Pb3Si5 (C222) was studied in DFT-PBEsol, where its volume equals 21 Å³ per atom.